First-principles data

HISS run on La2CoSi (R3m), (11-20) face, 4.0 Å thin film finished: near-Fermi-level density of states (DOS, window half-width ≈ 0.2 eV) = 0.585 states/eV per atom
GGA-PBEsol run on TiW2Mn (P4/nmm), substitutional Mo on the Mn site (Mo_Mn), 25% Mo-doped finished: near-Fermi-level density of states (DOS, window half-width ≈ 0.4 eV) = 0.639 states/eV per atom
GGA-PBEsol run on LaY3Ag2 (P4/mmm), (1 1 0) face, 7.6 Å thin film finished: near-Fermi-level density of states (DOS, window half-width ≈ 0.2 eV) = 1.258 states/eV per atom
HSE run on KLaGeSe4 (P21), neutral Se vacancy defect (Vac_Se) (site 1 of 4), 28-atom simulation cell finished: theoretical largest energy gap near the Fermi level = 2.427 eV, theoretical occupied-unoccupied gap = 2.427 eV
GW (G0W0@PBEsol) run on TiSn3S6Se2 (P-3m1), neutral Sn vacancy defect (Vac_Sn) (next to 3 S and 3 Se), 36-atom simulation cell finished: theoretical largest energy gap near the Fermi level = 1.299 eV, theoretical occupied-unoccupied gap = 1.299 eV
GGA-PBEsol run on Ga2AlNP2 (I-4m2), (1 0 0) face, 7.3 Å thin film finished: IP = 5.15 eV
HSE run on ilmenite NiTiO3 (R-3), (11-20) face, 5.0 Å thin film (remark: not the ground state) finished: IP = 7.46 eV
vdW-DF-cx run on Zr2PS2 (R-3m), substitutional C on the S site (C_S), sublattice concentration 1/14 finished: near-Fermi-level density of states (DOS, window half-width ≈ 0.4 eV) = 0.281 states/eV per atom
GGA-PBEsol run on Pt2STe3, neutral S vacancy in a sheet, 36-atom cell, from the pure elements finished: ΔEf = 1.72 eV
GGA-PBEsol run on Ba4SnTe3S12 (Pm) finished: mean interatomic distance between tellurium and its 3 nearest neighbouring atoms = 2.460 angstrom, mean interatomic distance between tin and its 3 nearest neighbouring atoms = 2.511 angstrom
r²SCAN run on MgGa (P-6m2), (11-20) surface, 6.3 Å film finished: work function φ = 3.45 eV
GGA-PBEsol run on montebrasite (LiHAlPO5), neutral Al vacancy defect (Vac_Al) (site 2 of 2), 36-atom simulation cell (remark: doubtful: differences from other cells or methods may come from unequal k-meshes, smearings or other settings) finished: largest on-site spin moment = 0.272 μ_B